Simulation summary

Compound	Symmetry	System	Method	Atomic volume [Å³ per atom]
Hf2C	R-3m	-	PET-OMat-S (machine-learned potential)	16
Ba5Bi3	P6_3/mcm, no. 193	uniaxial strain ε = -1% along [1-100]	PET-OMat-S (machine-learned potential)	46